Calculated properties

tetragonal ZrZnSn2 (P4/mmm) by optB88-vdW -> volume 21.6 Å³ per atom
hexagonal Sc4SnC2Sb (P-6m2) by PET-OMAD-S (machine-learned potential) -> volume 17.6 Å³ per atom
tetragonal TaTiN (P4/nmm) by TPSS -> volume 12.6 Å³ per atom
cubic TaCo2Al (Fm-3m), uniaxially strained by -1.5% along [110] by SevenNet-0 (machine-learned potential) -> volume 13.2 Å³ per atom
trigonal CsGaSbH (P3m1) by MS1 -> volume 29.2 Å³ per atom
rhombohedral TaSi3CGe3 (R3m) by MACE-MPA-0 (machine-learned potential) -> volume 19.0 Å³ per atom
monoclinic YLu3Sb2Te2 (Cm) by GGA-PBEsol -> volume 27.2 Å³ per atom
cubic BaCaY4O8 (F-43m) by GGA-PBEsol -> volume 16.4 Å³ per atom